Simulation summary

optB88-vdW//rev-vdW-DF2 gives the reaction IrF6* + Si* → IrF5* + SiF* on Si-terminated IrSi(011) (axes b < a < c) precovered with 7.6 Si per nm² (1.57 nm² cell) (remark: the same calculation in rev-vdW-DF2 missed its lab check on clean surfaces' barriers; the surface itself rearranges; an adsorbed state may be short-lived; it may split as it lands; only an estimate, as no saddle converged; the top lies below the separated reactants or products) an activation barrier from reactants adsorbed at infinite separation of -0.27 eV.
r2SCAN+rVV10//rev-vdW-DF2 predicts that the reaction Al(CH3)2* + RuCl4* → Al(CH3)2Cl* + RuCl3* on Al/Ru-terminated RuAl(110) (remark: the same calculation in rev-vdW-DF2 missed its lab check; the slab's lower magnetic state isn't used) has an activation barrier from reactants adsorbed at infinite separation of 0.54 eV.
optB88-vdW//rev-vdW-DF2 predicts that the reaction ScCl3* + SiCl3* → ScCl2* + SiCl4* on Sc/Si-terminated ScSi(010) (axes c < a < b) (remark: the same calculation in rev-vdW-DF2 missed its lab check; only an estimate, as no saddle converged; a reactant or product has no intact minimum; further bonds break past the saddle) has an activation barrier from reactants adsorbed at infinite separation of 4.09 eV.
rev-vdW-DF2 predicts that the reaction Ir(chd)* + O* → Ir(cyclo[CH2CHCHCHCHCH])* + OH* on Ir(100) (chd: 1,3-cyclohexadiene) (remark: this method missed its lab check) has an activation barrier from reactants adsorbed at infinite separation of 0.85 eV.
rev-vdW-DF2 gives CH$_{3}$C(O)$_{2}$CHC(O)O* + O* → CH$_{3}$C(O)$_{2}$CC(O)O* + OH* on Rh(100) (remark: this method missed its lab check) an activation barrier from reactants adsorbed at infinite separation of 1.70 eV.
RPBE//rev-vdW-DF2 gives the surface reaction MoO$_{2}$Br$_{2}$* + SiCl$_{3}$* ⟶ MoO$_{2}$Br* + SiBrCl$_{3}$* on the Si-terminated Mo$_{5}$Si$_{3}$(110) slab (remark: only an estimate, as no saddle converged) an activation barrier from reactants adsorbed at infinite separation of 1.68 eV.
optB88-vdW//rev-vdW-DF2 gives the reaction N$_{2}$H$_{4}$* + Br* → NH$_{2}$NH* + HBr* on the Hf/N-terminated HfN(100) surface (remark: the same calculation in rev-vdW-DF2 missed its lab check; freeing the products takes more than this barrier; the path's real top is probably higher; probably too high; only an estimate, as no saddle converged; a reactant or product has no intact minimum) an activation barrier from reactants adsorbed at infinite separation of 1.66 eV.
r2SCAN+rVV10//rev-vdW-DF2 gives the reaction Ni(iPr-amd)* + H* → Ni* + HiPr-amd* on Al-terminated NiAl(100) (HiPr-amd: N,N'-diisopropylacetamidine, iPr-amd: N,N'-diisopropylacetamidinate) (remark: the same calculation in rev-vdW-DF2 missed its lab check) an activation barrier from reactants adsorbed at infinite separation of 1.44 eV.
rev-vdW-DF2 predicts that NiCl$_{2}$* + Al* → AlCl* + NiCl* on Ni(111) (remark: this method missed its lab check; the saddle is only one stage's, and another may be higher; a lower minimum lies just before the saddle; DFT didn't follow the whole path; the top lies below the separated reactants or products) has an activation barrier from reactants adsorbed at infinite separation of -0.14 eV.
r2SCAN+rVV10//rev-vdW-DF2 gives the elementary reaction Ta(CH$_{3}$O)$_{4}$N* + H* → Ta(CH$_{3}$O)$_{3}$N* + CH$_{3}$OH* on ε-TaN(10$\bar{1}$1) with N termination (remark: the same calculation in rev-vdW-DF2 missed its lab check; the saddle is only one stage's, and another may be higher; a lower path, on which other bonds change too, may exist; a much lower path may exist; DFT didn't follow the whole path) an activation barrier from reactants adsorbed at infinite separation of 2.06 eV.
optB88-vdW//rev-vdW-DF2 gives the reaction Si2H6* + Cl* → SiH3SiH2* + HCl* on Si-terminated Mo3Si(110) precovered with 8.9 Cl per nm² (1.35 nm² cell) (remark: the same calculation in rev-vdW-DF2 missed its lab check on clean surfaces' barriers; an adsorbed state may be short-lived; the layer rearranges into a higher form than its reference, and a lower one may exist; the barrier may be too high, as the path starts above the reactants' lowest state; the surface itself rearranges) an activation barrier from reactants adsorbed at infinite separation of 1.76 eV.
rev-vdW-DF2 predicts that the reaction TiF4* + SiH3* → TiF3* + SiH3F* on Si/Ti-terminated C54-TiSi2(131) (axes a < b < c) (remark: this method missed its lab check) has an activation barrier from reactants adsorbed at infinite separation of 1.11 eV.
RPBE//rev-vdW-DF2 predicts that the reaction Cu(P(CH3)3)(Cp)* + O* → Cu(P(CH3)3)* + cyclo[CH(O)CHCHCHCH]* on Cu(111) (remark: only an estimate, as no saddle converged) has an activation barrier from reactants adsorbed at infinite separation of 0.26 eV.
optB88-vdW//rev-vdW-DF2 gives Ti(CH₃)Cl₃* + AlCl₂* → Ti(CH₃)Cl₂* + AlCl₃* on Al₃Ti(110) (Al termination) (remark: the same calculation in rev-vdW-DF2 missed its lab check) an activation barrier from reactants adsorbed at infinite separation of 0.35 eV.
RPBE//rev-vdW-DF2 gives the reaction HfF4* + Si* → HfF3* + SiF* on Si-terminated HfSi(210) (axes b < c < a) (remark: the saddle is only one stage's, and another may be higher; the barrier may be too low, as DFT didn't follow the whole path; DFT didn't follow the whole path) an activation barrier from reactants adsorbed at infinite separation of 1.00 eV.
RPBE//rev-vdW-DF2 gives Cl transfer from adsorbed CpZrCl3 to adsorbed AlH$_{3}$, giving CpZrCl2* + AlH$_{3}$Cl*, on Al-terminated D0₂₃ ZrAl$_{3}$(110) (remark: the saddle is mainly another motion than the bond's breaking; further bonds break past the saddle) an activation barrier from reactants adsorbed at infinite separation of 0.60 eV.